Simulation summary

[ωB97X-D3(BJ)] gaseous InI2, name: indium diiodide: center–ligand internuclear distance R(In–I) = 2.649 angstrom, iodine–indium–iodine angle = 120 degrees